Simulation summary

| Crystal | Symmetry | expt. | Functional | Remark | Formation energy [eV per atom] |
|---|---|---|---|---|---|
| Ge3 S3 Se2 Sn2 | Cm, #8 | - | r2SCAN | - | -0.3 |
| Ba2 S3 Sn1 | P-3m1, #164 | - | PBEsol | - | -1.5 |
| SrMgMnPt2 | I-4m2 | - | r2SCAN | not the ground state | -0.8 |
| In2Te | P-3m1 | In2Te (orthorhombic, Pnnm): formation enthalpy -79.9 kJ/mol (298 K) | PBEsol | - | -0.2 |